At the r2SCAN molecular dynamics level, a recoiling Al atom in AlSb in F-43m (bonded to 4 Sb, 144-atom cell at 0 K, kicked along [0.34 0.92 -1], 49° from pointing at a bonded neighbour, on a line that passes 1.1 Å from the Al atom 4.2 Å ahead) (remark: not checked against measurements) shows an E_d (any lasting lattice damage) of 7.24 eV and a TDE for Frenkel pair production (PKA or any other atom) of 7.24 eV.